DFT results

Crystal, Symmetry, Functional, Remark, "E_mix (ref. Pt2Ge and Pd2Ge, both P-62m) [meV/atom]"
Pd4Pt2Ge3, "Amm2, No. 38", LDA, doubtful: the cell and its end members may not have kept one structure, -27.98